DFT results

Q: What does DD-PBE0 give for F at an interstitial site in amorphous InGaZnO$_4$ formed by cooling at 270 K/ps (remark: a learned potential made the glass; not checked against measurements; a lower hop is often missed; one hop doesn't show how mobile it is)?
A: The σ over sites of the minimum single-hop migration barrier, F at q = -1 is 0.55 eV.

Task: estimate the rev-vdW-DF2 result for the transition state for diffusion of B into the Mo/Si-terminated tetragonal MoSi2(110) surface (1.9 B atoms/nm², between its most stable site up to 2.15 Å deep and that 2.15 to 4.3 Å deep) (remark: the saddle leads to a state with a displaced host atom).
Answer: max. host atom displacement 1.89 Å and host deformation energy 3.46 eV